According to SevenNet-l3i5 (machine-learned potential), Pd4SnSb in P4mm (remark: without LO-TO splitting) has a highest Γ-point phonon frequency of 190 cm⁻¹.